First-principles data

Compound & System & Functional & Remark & Result \\
\hline
α-SiO$_{2}$ (cristobalite) (101) functionalized with 4.9 NH$_{2}$ groups per nm² & etch step (*O)3Si(OH) + H2O(g) → (*O)2Si(OH)2 + *OH (H2O breaking the Si-O back bond), lateral cell size: 1.63 nm² & HSE06-D3(BJ)//r2SCAN+rVV10 & the surface is metastable, as it has a lower form & calculated band gap of the thin slab before the reaction step, including surface states 6.18 eV; vacuum-aligned HOMO level of the starting slab -6.90 eV; lowest unoccupied level of the slab relative to the vacuum level before reaction -0.72 eV; calculated HOMO–LUMO gap of the thin slab at the transition state, including surface states 6.08 eV; calculated E$_{g}$ of the thin slab with adsorbed products, surface states included 6.17 eV \\
Si0.5Ge0.5(100)-(2×1), with one H on each dimer atom & etch step (*Si)2Si(OH)2 + H2O(g) + H2O(g) → (*Si)Si(OH)3 + *SiH + H2O(g) (H2O breaking the Si-Si back bond, with a second H2O as the proton's relay; once the site has reacted with 1 H2O), at the Si that starts bonded to O at 1.64, O at 1.65, Si at 2.36 and Si at 2.36 Å, whose 2.36 Å bond breaks, 1.22 nm² cell & r2SCAN+rVV10 & its k-points omit Γ, so the gap may be too wide; one random arrangement of the alloy & calculated band gap of the thin slab before the reaction step, including surface states 1.71 eV; calculated HOMO–LUMO gap of the thin slab at the transition state, including surface states 1.32 eV; calculated thin-slab band gap including surface states after the reaction step and removal of any gaseous product 1.80 eV \\
F-Si(110) surface with each top Si atom singly terminated & etch step (*Si)(*SiF)SiF2 + F(g) → (*SiF)SiF3 + *Si• (F• breaking the Si-Si back bond; once the site has reacted with 1 F2), lateral cell size: 1.25 nm² & r2SCAN+rVV10 & its k-points omit Γ, so the gap may be too wide & calculated band gap of the thin slab before the reaction step, including surface states 2.02 eV; calculated E$_{g}$ of the thin slab with adsorbed products, surface states included 1.13 eV \\